First-principles data

Task: estimate the r²SCAN result for a Zn atom (bonded to 4 O; 3.79 Å from the defect) at an O vacancy holding one H (charge -1; as H on metal; the missing O was bonded to 4 Zn; nearest metals Zn at 1.9 Å, Zn at 2.0 Å, Zn at 2.1 Å, Zn at 2.2 Å and Zn at 3.4 Å) in amorphous Ga-Zn oxide (Ga:Zn = 1:5) (remark: such values missed their lab check; a learned potential made the glass; it may ionize in a larger cell; metals trap two of the electrons, and in HSE06 such forms are almost never as stable as charge +1).
Answer: zinc-67 quadrupolar coupling C_Q -10.8 MHz and EFG tensor asymmetry 0.78

Q: What does GGA-PBEsol give for zinc monoxide (P6₃mc, hexagonal) (hexagonal wurtzite, hydrostatic pressure held at 8 GPa, shear in the (0001)[11̄00] system, other stresses kept at their hydrostatic values, stress and strain zeroed after pressurization)?
A: The τ_true at shear strain γ = 1.4% is 0.42 GPa, the τ_true at shear strain γ = 3.5% is 1.05 GPa, the τ_true at shear strain γ = 7% is 2.06 GPa, the τ_true at shear strain γ = 10.5% is 2.99 GPa, the τ_true at shear strain γ = 14% is 3.80 GPa and the τ_true at shear strain γ = 17.5% is 4.51 GPa.